Simulation summary

| compound | symmetry | system | functional | result |
|---|---|---|---|---|
| orthorhombic WMoCr2Rh6 | Amm2 | treated as non-magnetic | r2SCAN | formation energy per atom -0.10 eV/atom |
| PtAu2I2Cl2 | P-1 | - | r²SCAN+rVV10 | V/N 27.6 Å^3/atom |
| orthorhombic Ti4Ni3Cu | Pmm2 | - | r2SCAN | ρ 6.61 g/cm^3; energy relative to the most stable decomposition products 41 meV/atom; cohesive energy per atom 4.87 eV/atom; DOS at the Fermi level 0.78 per eV per atom |
| monoclinic Cs2CoS3 | C2/m | - | r2SCAN | V/N 33.1 Å^3/atom |
| cubic LiMgP7 | P2_13 | - | r²SCANh | formation energy per atom -0.33 eV/atom |
| Ni3Sn2 | Pnma | - | PBE | magnetic moment per atom 0.00 μ_B/atom |
| rhombohedral KCu(CO3)2 | R-3 | - | r2SCAN | V/N 11.9 Å^3/atom |
| tetragonal Ac2AgO4 | I4/mmm | - | r2SCAN | V/N 16.2 Å^3/atom |
| scheelite ytterbium vanadate | - | - | PBEsol | f → unoccupied band transition energy within Hubbard-I 6.9 eV |
| triclinic InI2Br | P1 | - | r²SCAN+rVV10 | V/N 36.7 Å^3/atom |
| monoclinic Al4P2Se3 | Cc | - | HSE06 | calculated min. direct gap 2.51 eV; ρ 3.24 g/cm^3 |
| monoclinic Mn3Cl8 | C2/m | - | r²SCAN+U | ρ 2.96 g/cm^3; energy relative to the most stable decomposition products 37 meV/atom |